Computed values

With DFT (r2SCAN), we obtain for Cd diffusion by exchange with a vacancy in IrAl [Pm-3m, no. 221] (substituting for Ir, as a complex with a vacant Ir site) a Bader charge of Cd (in the lowest state) of -0.31 e, a magnetic moment of Cd (in the lowest state) of 0 μB, a relaxation volume (in the lowest state) of 1.0 Å³, a shortest Cd-Al distance (in the lowest state) of 2.63 Å and a shortest Cd-Ir distance (in the lowest state) of 2.93 Å.

With DFT (r2SCAN), we obtain for Cd migration by the vacancy mechanism in MoC [P-6m2] (on Mo's site, paired with a vacancy of Mo) a Bader charge of Cd (in the lowest state) of 0.71 e, a magnetic moment of Cd (in the lowest state) of 0 μB, a relaxation volume (in the lowest state) of 3.7 Å³, a shortest Cd-C distance (in the lowest state) of 2.29 Å and a shortest Cd-Mo distance (in the lowest state) of 2.95 Å.